Within PBEsol+D3(BJ), triclinic Al2Be2N3P3Si2 (P1) (remark: doubtful: it includes the strain energy of another functional's geometry) is found to have a mixing energy relative to BeAlSiN3 and BeAlSiP3 in the Cc structure of 221.9 meV/atom.

Within HSE06, monoclinic AlBeN2PSi (Cc) (remark: doubtful: it includes the strain energy of another functional's geometry) is found to have a mixing energy relative to BeAlSiN3 and BeAlSiP3 in the Cc structure of 215.5 meV/atom.